Calculated properties

| crystal | space group | system | theory | mean radial displacement of the defect's first coordination shell (positive outward) [Å] | max. displacement of host atoms [Å] |
|---|---|---|---|---|---|
| Pd5AgSn3 | P63/mcm | neutral Pd vacancy (11-fold site), 36-atom cell | DFT-r2SCAN | -0.071 | 0.241 |
| L21 ZrFe$_2$Si | - | neutral Zr vacancy defect (Vac$_{Zr}$), simulation box of 32 atoms | DFT-r2SCAN | -0.363 | 0.363 |